Q: What does PBE give for a neutral C interstitial in HfSiC2 (R3m) (under +2.25% of biaxial strain in the (0001) plane (on the ordered crystal's own axes), 28-atom cell)?
A: The largest shift of a host atom is 0.527 Å.